## Al7BN8 (Cm), Zr on the B site, chemically ordered alloy, elemental reservoirs (Δμi = 0 for all species)
rev-vdW-DF2 with HSE06 band edges results
remark: not converged with the cell's size; not checked against measurements
defect formation enthalpy with the Fermi energy at midgap: -1.81 eV
stable charge state q at midgap EF: 1 e

## carbon (Fd-3m), substitutional Ba, using elemental reference phases for the atomic chemical potentials
r2SCAN with HSE06 band edges results
remark: not converged with the cell's size; not checked against measurements
defect formation enthalpy with the Fermi energy at midgap: 24.33 eV
stable charge state q at midgap EF: 0.00 e